Calculations on the band of the antisymmetric C-H stretch of CH3 bonded to three Mo (one mode per cell) at the reacting site after the step Pt(MeCp)Me3 → Pt(MeCp)Me2* + Me* on clean Mo(110) (supercell cross-section 1.1 nm²) with DFT-PBEsol (remark: such values missed their lab check in r2SCAN+rVV10; other bonds also changed, which the equation doesn't show; the product may have lower forms) yield a harmonic wavenumber of 2588 cm-1.
With r2SCAN+rVV10//rev-vdW-DF2, we obtain for SiH$_{2}$Cl$_{2}$* → SiH$_{2}$Cl* + Cl* on Si-terminated C54-TiSi$_{2}$(111) with preadsorbed N(CH$_{3}$)$_{2}$ at 3.7 nm⁻² (cell cross-section 1.36 nm^2) (remark: the same calculation in rev-vdW-DF2 missed its lab check on clean surfaces' barriers; the layer rearranges into a higher form than its reference, and a lower one may exist; any barrier to entering the layer is left out) an energy of the transition state relative to the gas-phase reactant of 0.75 eV.
Calculations on vacancy-mediated migration of Ge in MoC (molybdenum carbide) (P-6m2) (Mo-site substitutional–vacancy pair, vacancy also on the Mo site) with RPBE on r2SCAN geometries (remark: the same calculation in r2SCAN missed its lab check) yield an activation energy of diffusion at a fixed vacancy concentration of 2.07 eV.
With LAK on r2SCAN geometries, we obtain for an In atom (neighbours O at 2.10, 2.11, 2.12, 2.15 and 2.23 Å; nearest metal Zn at 2.98 Å; 4.83 Å from the defect) at an O vacancy holding one H (charge 0; as H on metal; the missing O was bonded to 1 Ga and 2 Zn; nearest metals Zn at 1.7 Å, Ga at 1.8 Å, Zn at 2.1 Å, Zn at 3.1 Å and Zn at 3.2 Å) in amorphous oxide with a metal composition of In:Ga:Zn = 1:1:4 (remark: a learned potential made the glass; it may ionize in a larger cell; this form is never the stable one in HSE06) a net s spin on the atom (in its PAW sphere) of 0.004 electrons, a net p spin on the atom (in its PAW sphere) of 0.002 electrons and a net d spin on the atom (in its PAW sphere) of 0.001 electrons.
With optB88-vdW//rev-vdW-DF2, we obtain for HCOO adsorbed on Ir(211) precovered with 9.1 CO per nm² (1.09 nm² cell) (remark: the same calculation in rev-vdW-DF2 missed its lab check on clean surfaces) a formation energy (against H2O(g), CH4(g) and H2(g)) of 1.13 eV and a change in adsorption energy from the clean surface (positive if weaker) of 0.81 eV.
Calculations on the reaction Cr(CO)$_{4}$(PH$_{3}$)(g) + e⁻ → Cr(CO)$_{4}$⁺(g) + PH$_{3}$(g) + 2e⁻ with B2GP-PLYP-D3(BJ)//ωB97X-D3(BJ) (remark: not checked against measurements; a ground state's spin is unsure) yield a thermochemical threshold energy at 0 K of 9.57 eV.
Calculations on H$_{2}$O$_{2}$ + Si(OH)$_{3}$(SbH$_{2}$) → H$_{2}$O + Si(OH)$_{3}$(OSbH$_{2}$) (in water) (1 M undissociated species in pure water, implicit solvent only) with DLPNO-CCSD(T)/CBS//B3LYP-D4 plus ωB97M-V/SMD solvation (remark: checked against only a few measurements) yield a Gibbs energy of reaction at 25 °C of -444.3 kJ/mol.
With r2SCAN+rVV10//rev-vdW-DF2, we obtain for the reaction CH3CHCH2* → CH3CHCH* + H* on Al-terminated D023-ZrAl3(110) (remark: not checked against measurements) a reaction energy (each species adsorbed separately) of 0.01 eV.
Calculations on a complex of a B atom occupying a Ga lattice site and an As atom occupying a N lattice site in GaN (gallium nitride) (N↑ − N↓ equivalent to 1 μB at q = +1 and 0 μB at q = 0) with HISS (remark: such barriers missed their lab check, and real ones can be far lower) yield a classical capture barrier from the configuration-coordinate curves (electron capture at charge +1) of 1.62 eV, a Marcus capture barrier (electron capture at charge +1) of 1.75 eV and a Marcus capture barrier (hole capture at charge 0) of 0.00 eV.
With r2SCAN+rVV10, we obtain for the etch step (*Ge)GeF3 + H2O(g) → *GeH + GeF3(OH)(g) (H2O breaking the last Ge-Ge back bond; once the site has reacted with 2 HF) on slab of Ge(111) whose top-layer atoms are each capped with one H (supercell cross-section 1.25 nm²) (remark: may include the relief of strain in an etched pit) a zero-point correction to the reaction energy (from the separated reactants to the separated products) of -0.04 eV.
With DFT (r2SCAN), we obtain for the fcc Rh(111) / ~10 Å melt-quenched Ti$_{2}$ON / fcc Rh(111) junction (lowest total energy of 3 small trial structures, bottom layer first, close-packed directions parallel, both leads aligned with one another) (remark: a learned potential made the glass) a mean Bader charge of the interlayer's Ti atoms of 1.77 e, a mean Bader charge of the interlayer's N atoms of -1.66 e and a mean Bader charge of the interlayer's O atoms of -1.34 e.
Calculations on an ordered monolayer of the thiol C11H24OS (R-SH → RS* + ½ H2, R = 11-hydroxyundecyl) on clean Ni(111) (4.81 molecules per square nanometre, with 1 in the computational cell) with optB88-vdW on rev-vdW-DF2 geometries (remark: not checked against measurements; noisy by about 0.05 eV) yield a work function of the uncoated surface of 5.39 eV.
With HSE06-D3(BJ)//r2SCAN+rVV10, we obtain for the reaction O-H* + HfCl4 → O-HfCl3* + HCl (first ligand exchange) on hydroxylated m-HfO$_{2}$(-111) (2.3 terminal OH nm⁻², 2.3 bridging OH nm⁻²) (periodic surface cell, 1.31 nm²) (remark: not checked against measurements; other bonds change too) an adsorption energy before reaction (negative if bound) of -3.21 eV.
With r2SCAN+rVV10, we obtain for ZrO$_{2}$ (polar orthorhombic Pca2₁) doped with Nd on 6.25% of the cation sublattice and charge-balanced by vacancies on 1.56% of O sites (epitaxially strained to the (001) plane of the polar phase at 0% biaxial strain, in its own lowest-energy orientation, single Zr$_{30}$Nd$_{2}$O$_{63}$ SQS) an effective coordination number of Nd of 6.5, a mean bond length of Nd of 2.351 Å, an effective coordination number of Zr of 6.6, a mean bond length of Zr of 2.144 Å, an effective coordination number of O of 3.3 and a mean bond length of O of 2.149 Å.
Calculations on a complex of a N atom occupying an O lattice site and a F atom occupying an O lattice site in theta-Al$_{2}$O$_{3}$ (charge state +1, total spin 1/2, O sites with CN = 3 (avg. O–Al 1.83 Å) and CN = 3 (avg. 1.79 Å), point group ≈ C1) with r2SCAN on HSE06 geometries yield a net spin on all the Al atoms of 0.00 electrons, a net spin on all the F atoms of 0.00 electrons, a net spin on all the N atoms of 0.84 electrons and a net spin on all the O atoms of 0.16 electrons.
Calculations on interstitial Fe in InAl$_{3}$As$_{4}$ (indium aluminum arsenide) (P-43m) (atomically ordered alloy) with DD-RSH-CAM (remark: a lower state may be missing; less sure for a partly filled d or f shell; this method missed its lab check) yield a transition level above valence band (+2/+1) of 1.48 eV, a transition level below conduction band (+2/+1) of 0.78 eV, a transition level above valence band (+1/0) of 2.10 eV and a transition level below conduction band (+1/0) of 0.16 eV.
With r2SCAN+rVV10, we obtain for a single Y adatom on the Cu(111) surface a distance to the nearest Cu atom (at its lowest site) of 2.58 Å, a height above the clean surface's outermost atom (at its lowest site) of 2.05 Å, a Bader charge (at its lowest site) of 1.42 e and a magnitude of its Hirshfeld spin moment (at its lowest site) of 0.00 μB.
With LAK on r2SCAN geometries, we obtain for the P-4m2 phase of GaAlAs$_{2}$ in which carbon substitutes for 6.25% of the arsenic atoms (1.4×10²¹ dopants per cm³) (neutral dopants arranged periodically in an ordered alloy, fixed undoped r2SCAN cell, without spin-orbit interaction) (remark: not checked against measurements) a Fermi level below the valence band edge (undoped host with as many holes in jellium) of 0.284 eV.
With RPBE, we obtain for a Ga dangling bond (backed by three N) near the interface of SiO2 on the polar faces of GaN (0.7 Å into the GaN from interface 1, the Ga face, (0001), of GaN against SiO2, total charge 0, reaction: among the atoms of Ga-H + HCl, a step that breaks Ga-H and O-H and forms Ga-Cl and H-H) (remark: one path at one site in one model; a more direct path may be much lower; not checked against measurements) a forward barrier of 0.42 eV and a reverse barrier of 0.50 eV.
Calculations on the aqueous cleavage of the Ti-N bond of Ti(OH)3-NHTi(OH)3 (a cluster model of the oxidised surface of a nitride of Ti) by oxalic acid (3 further explicit waters, etchant at 1 mol/L, a path on which the metal first binds the new group) with ωB97M-V/SMD//B3LYP-D4 (remark: this method missed its lab check; includes the metal's uptake of water; the metal may hold too few waters; forms with a further bridge, which can be much lower, were left out) yield a Gibbs energy of the reactant complex relative to the separated reactants (25 °C) of -58.0 kJ/mol, a Gibbs energy of the first transition state relative to the separated reactants (Ti-O forms, 25 °C) of -39.8 kJ/mol, a Gibbs energy of the first intermediate relative to the separated reactants (with the bond whole and a new group other than water on the metal, 25 °C) of -66.6 kJ/mol, a Gibbs energy of the second transition state relative to the separated reactants (Ti-O forms, 25 °C) of -33.0 kJ/mol and a Gibbs energy of the third transition state relative to the separated reactants (Ti-N breaks, 25 °C) of -68.1 kJ/mol.
With HSE06 on r2SCAN geometries, we obtain for Pmc21 MgZnO$_{2}$ doped with 2.6×10^21 cm^-3 Sb on Zn sites (12.5% substitution) (chemically ordered alloy, neutral supercell dopants, host r2SCAN lattice constants, m site symmetry, SOC neglected) (remark: not checked against measurements; the host is distorted throughout the cell; another form is close in energy, and other methods may prefer it) a calculated mean energy of the majority-spin Sb p level in the gap (above the valence band edge) of 3.56 eV, a calculated bottom of the majority-spin Sb p level in the gap (above the valence band edge) of 3.35 eV, a calculated top of the majority-spin Sb p level in the gap (above the valence band edge) of 3.70 eV, a filling of the majority-spin Sb p level in the gap of 100 % and a share on Sb of the majority-spin Sb p level in the gap of 53 %.
With RPBE, we obtain for an adsorbed Na monomer on TiN(111) with a full NH overlayer that continues the N sublattice (remark: the same calculation in r2SCAN+rVV10 missed its lab check on barriers; an idealized termination) a hopping diffusion barrier in the easiest direction of 0.249 eV.
With harmonic transition-state theory on optB88-vdW//rev-vdW-DF2, we obtain for CHCHCCCHCHCC* → CCHCCCHCHCC* + H* on Rh(100) (remark: the same calculation in rev-vdW-DF2 missed its lab check on barriers) a log10 of the forward rate constant in s⁻¹ (200 °C) of 6.1, a log10 of the forward rate constant in s⁻¹ (300 °C) of 7.3, a log10 of the forward rate constant in s⁻¹ (400 °C) of 8.2 and a log10 of the backward rate constant in s⁻¹ (300 °C, per site at unit coverages) of 7.6.
With PBE0-D3(BJ)//ωB97X-D3(BJ), we obtain for the gas-phase ion-pair formation e⁻ + Pt(CO)3(SMe2) → Pt(CO)2(SMe2)⁻ + CO⁺ + e⁻ (remark: not checked against measurements) a thermochemical threshold energy at 0 K of 14.24 eV.